Simulation summary

Q: What does RPBE//rev-vdW-DF2 give for the splitting of surface-bound Mo(OH)Cl into surface-bound Mo(OH) and one chlorine adatom on the (001) face of beta-Mo2N terminated by molybdenum and nitrogen (remark: this method puts whole depositions too far uphill)?
A: The reaction energy (each species adsorbed separately) is 0.35 eV.

Task: estimate the HSE06-D3(BJ)//r2SCAN+rVV10 result for the reaction Ru(tmm)(CO)2* + H2 → RuH(CO)2(tmm·H)* (and then RuC6H8O2 leaves to the gas) on AlN(0001), with NH2 on three in four of the top Al atoms and NH3 on the rest, carrying the product of Ru(tmm)(CO)3 → Ru(tmm)(CO)2* + CO (1.00 nm² cell) (remark: not checked against measurements; the polar slab has an unscreened field; the precursor's own reaction is doubtful).
Answer: reaction energy (from the separated reactants to the adsorbed products, with the surface annealed) -0.70 eV, reaction energy (from the separated reactants to the separated products, with the surface annealed) -0.08 eV and desorption energy of the gaseous product 0.62 eV

Task: estimate the RPBE//r2SCAN+rVV10 result for the etch step (*Si)2(*SiF)SiF + F2(g) → (*Si)2SiF2 + *SiF2 (F2 breaking the Si-Si dimer bond; biaxially strained by -2%) on Si(100)-(2×1), with one F on each dimer atom (1.14 nm² cell) (remark: not checked against measurements).
Answer: reaction energy (from the separated reactants to the product) -7.08 eV

Task: estimate the rev-vdW-DF2 on r2SCAN+rVV10 geometries result for the reaction Zn-O + H2O → Zn-OH + H-O of one molecule with one Zn-O bond in a-Zn2SiO4 (3-bond average, typical sites) (remark: the same calculation in r2SCAN+rVV10 missed its lab check on reaction energies; a learned potential made the glass; the search is unsure in glasses with a metal; many such bonds gave no path; at some sites the attacked bond doesn't fully break; at some sites it includes a lasting rearrangement of the glass).
Answer: reaction energy (from the free gas and the empty glass, negative if favourable) 0.51 eV

Task: estimate the rev-vdW-DF2//r2SCAN+rVV10 result for the reaction GaCl3 → Ga* + Cl* + Cl* + Cl* (in which further bonds part too) on Mo(110) (clean surface) (supercell area of 1.12 nm²) (remark: not checked against measurements; other bonds change too).
Answer: reaction energy (from the separated reactants to the adsorbed products, with the surface annealed) -5.10 eV

Task: estimate the rev-vdW-DF2 result for the reaction Ru(chd)* + O* → Ru(cyclo[CH2CHCHCHCHCH])* + OH* on Ru(0001) (chd: 1,3-cyclohexadiene) (remark: this method puts whole depositions too far uphill).
Answer: reaction energy (each species adsorbed separately) 0.29 eV

Task: estimate the optB88-vdW//rev-vdW-DF2 result for *SiH3Cl → *SiH3 + *Cl on NbSi2(10-12) (Si-terminated) (remark: not checked against measurements).
Answer: reaction energy (each species adsorbed separately) -0.69 eV

Q: What does HSE06-D3(BJ)//r2SCAN+rVV10 give for the reaction N-H* + MoCl5 → N-MoCl4* + HCl on α-cristobalite SiO2(101) surface with 4.9 NH2 groups per nm² (supercell area of 1.63 nm²) (remark: not checked against measurements; the adsorbed by-product has given its proton to another atom; the slab has a lower form; the surface is metastable, as it has a lower form)?
A: The reaction energy (from the separated reactants to the adsorbed products) is -1.55 eV and the desorption energy of the gaseous product is 0.87 eV.

Task: estimate the RPBE//r2SCAN+rVV10 result for the etch step *WOCl2 + *Cl → WOCl3(g) (the W is an adatom, and takes Cl from the terrace) on Cl-covered W(110) (5.3 Cl atoms per nm² on the terrace) (cell area 1.13 nm²) (remark: not checked against measurements; the open-shell product is less sure).
Answer: reaction energy (to the separated products) 2.57 eV, desorption energy of the gaseous product 2.14 eV and desorption energy of the gaseous product (from its lowest adsorbed form found) 2.60 eV

Task: estimate the rev-vdW-DF2 result for the reaction AlCpI2* → AlCpI* + I* on Al/Ir-terminated IrAl(110) (remark: this method puts whole depositions too far uphill).
Answer: reaction energy (each species adsorbed separately) -0.44 eV

Task: estimate the rev-vdW-DF2 result for CHNH* → CNH* + H* on C49 TiSi2(021) (Si-terminated, a < c < b setting) (remark: not checked against measurements).
Answer: reaction energy (each species adsorbed separately) 0.23 eV

Task: estimate the optB88-vdW//rev-vdW-DF2 result for RhCl2(ads) → RhCl(ads) + Cl(ads) on the Rh(211) surface (remark: this method puts whole depositions too far uphill).
Answer: reaction energy (each species adsorbed separately) -0.35 eV

Q: What does r2SCAN+rVV10//rev-vdW-DF2 give for the reaction Al(CH3CH(CH3)O)Cl2* → AlCl2* + CH3CH(CH3)O* on Al-terminated Al3Ti(110) (remark: this method puts whole depositions too far uphill)?
A: The reaction energy (each species adsorbed separately) is 0.55 eV.

Task: estimate the r2SCAN+rVV10 result for the reaction S (adatom) + Si (top layer) → S (top layer) + Si (adatom) (an adatom's exchange into the top layer) on clean strained Si(001)-(2×1), ε∥ = −1.5% (surface supercell of 2.29 nm²) (remark: not checked against measurements; a bare dimer is flat rather than buckled in some state).
Answer: reaction energy 0.91 eV and reaction energy (to the product, at the best site found) 0.60 eV

Q: What does RPBE//r2SCAN+rVV10 give for the reaction Br* + H* → HBr(g) (recombinative desorption) at an atom of a step's edge and a top atom bonded to it (Si-Br and C-H) on bilayer-stepped 4H-SiC(000-1), otherwise H-saturated (surface supercell of 2.62 nm²) (remark: not checked against measurements)?
A: The reaction energy (to the separated products) is 3.14 eV, the reaction energy (to the adsorbed products, before desorption) is 3.30 eV and the desorption energy of the gaseous product is -0.16 eV.

Task: estimate the ωB97M-V//r2SCAN+rVV10 result for the reaction O-H* + Ru(dmbd)(CO)3 → O-Ru(CO)3(dmbd·H)* (Ru(dmbd)(CO)3 = tricarbonyl(2,3-dimethylbutadiene)ruthenium) on β-Si3N4(0001) with surface group densities of 6.0 nm⁻² (OH) and 6.0 nm⁻² (NH) (supercell area of 1.50 nm²) (remark: not checked against measurements; the slab has a lower form).
Answer: reaction energy (from the separated reactants to the adsorbed products) -0.50 eV

Q: What does optB88-vdW//rev-vdW-DF2 give for the reaction CCHCHCCCHCC* → CCHCHCCCHC* + C* on Ir(211) (remark: not checked against measurements)?
A: The reaction energy (each species adsorbed separately) is -0.07 eV.

Task: estimate the r2SCAN+rVV10//rev-vdW-DF2 result for the decomposition of surface-bound CHCC to surface-bound CH and C2 on silicon-terminated TaSi2(10-12) (remark: not checked against measurements; the surface itself rearranges).
Answer: reaction energy (each species adsorbed separately) 0.45 eV

Task: estimate the r2SCAN+rVV10//rev-vdW-DF2 result for the reaction CF3C(O)CC(O)CF(O)O* → CF3C(O)CC(O)CFO* + O* on Cu(111) (remark: not checked against measurements).
Answer: reaction energy (each species adsorbed separately) -0.13 eV

Task: estimate the rev-vdW-DF2//r2SCAN+rVV10 result for the reaction HfCl4 → HfCl3* + Cl* on F-terminated amorphous Al2O3 (7.2 F nm⁻²) (supercell area of 1.11 nm²) (remark: not checked against measurements; one patch of a glass that a learned potential made; the slab has a lower form).
Answer: reaction energy (from the separated reactants to the adsorbed products) -1.45 eV

Q: What does r2SCAN+rVV10 give for the reaction Si-O + H2O → Si-OH + H-O of one molecule with one Si-O bond in a-Si4O5N2 (3-bond average, typical sites) (remark: this method missed its lab check on reaction energies; a learned potential made the glass; at some sites the attacked bond doesn't fully break)?
A: The reaction energy (from the free gas and the empty glass, negative if favourable) is 0.91 eV.

Task: estimate the optB88-vdW//rev-vdW-DF2 result for CH2C(ads) → CH2(ads) + C(ads) on mixed-terminated (Al/Rh) RhAl(110) (remark: not checked against measurements).
Answer: reaction energy (each species adsorbed separately) 1.50 eV

Q: What does PBE0-D3(BJ) on r2SCAN+rVV10 geometries give for the reaction B-O + NH3 → B-NH2 + H-O of one molecule with one B-O bond in borosilicate glass with four B to 15 Si (modelled as Si30B8O72) (at one 1.37 Å bond picked for a low product, with the attacked B bonded to 3 O, and the leaving O to 2 B at an angle of 130° to the bond) (remark: the same calculation in r2SCAN+rVV10 missed its lab check on reaction energies; the glass is a bond-switching model)?
A: The reaction energy (from the free gas and the empty glass, negative if favourable) is -0.66 eV.

Task: estimate the rev-vdW-DF2 result for the reaction Al(N(CH3)2)3* → Al(N(CH3)2)2* + N(CH3)2* on Al-terminated γ-TiAl(110) (remark: this method puts whole depositions too far uphill).
Answer: reaction energy (each species adsorbed separately) -0.35 eV

Task: estimate the r2SCAN+rVV10//rev-vdW-DF2 result for the surface step BHOC(CH3)(CHC(CH3)(O))* → BOC(CH3)(CHC(CH3)(O))* + H* on the Co(0001) surface (remark: not checked against measurements).
Answer: reaction energy (each species adsorbed separately) 0.02 eV

Q: What does r2SCAN+rVV10//rev-vdW-DF2 give for *SiI2 → *SiI + *I on Mo3Si(110) (Si-terminated) (remark: not checked against measurements)?
A: The reaction energy (each species adsorbed separately) is -0.19 eV.

Q: What does r2SCAN+rVV10//rev-vdW-DF2 give for the dissociation of adsorbed SiCl3 into adsorbed SiCl2 and adsorbed Cl on the Ru/Si-terminated (110) surface of CsCl-type RuSi (remark: not checked against measurements)?
A: The reaction energy (each species adsorbed separately) is 0.47 eV.

Q: What does r2SCAN+rVV10//rev-vdW-DF2 give for the conversion of adsorbed Al(CH3)3Cl and adsorbed RuCl(CO)3 into adsorbed Ru(CH3)Cl(CO)3 and adsorbed Al(CH3)2Cl on Al-terminated RuAl(100) (remark: this method puts whole depositions too far uphill; an adsorbate has partly split)?
A: The reaction energy (each species adsorbed separately) is 0.80 eV.

Task: estimate the r2SCAN+rVV10//rev-vdW-DF2 result for Si3H8* dissociation to SiH3SiH2* and SiH3* on the mixed Ni/Si termination of NiSi(010) (b < a < c setting) (remark: not checked against measurements; an adsorbate has partly split; a pose with a barely broken bond is lower).
Answer: reaction energy (each species adsorbed separately) -0.90 eV

Q: What does optB88-vdW//r2SCAN+rVV10 give for the reaction O-H* + ZrCp(NMe2)3 → O-Zr(C5H5)(NMe2)2* + HNMe2 (ZrCp(NMe2)3 = (cyclopentadienyl)tris(dimethylamido)zirconium) on amorphous HfO2 surface with an OH density of 6.7 nm⁻² (supercell area of 1.19 nm²) (remark: not checked against measurements; one patch of a glass that a learned potential made)?
A: The reaction energy (from the separated reactants to the adsorbed products) is -1.60 eV, the reaction energy (from the separated reactants to the separated products) is -1.12 eV, the reaction energy (from the separated reactants to the separated products, with the surface annealed) is -1.21 eV and the desorption energy of the gaseous product is 0.48 eV.

Task: estimate the r2SCAN+rVV10//rev-vdW-DF2 result for the reaction SiCl3OC(CH3)(CHC(CH3)(O))* → acac* + SiCl3* on Co/Si-terminated CoSi(100) (acac: acetylacetonate) (remark: not checked against measurements; a lower, chelated state may have been missed; the slab's lower magnetic state isn't used).
Answer: reaction energy (each species adsorbed separately) -0.57 eV

Task: estimate the rev-vdW-DF2 result for Pt(CH3)2(ads) → Pt(CH2)(CH3)(ads) + H(ads) on the Pt(111) surface (remark: this method puts whole depositions too far uphill).
Answer: reaction energy (each species adsorbed separately) -0.33 eV